DFT results

With DFT-HSE06, we obtain for the (110) surface of RhCu5 (P4/mmm) (11.0 Å film) a density of states within about 0.2 eV of the Fermi level of 0.389 states/eV per atom.
With HISS, we obtain for a (001)-oriented surface of orthorhombic Ni6Pt5V (Immm, #71) (16.9 Å film) a density of states within about 0.2 eV of the Fermi level of 0.680 states/eV per atom.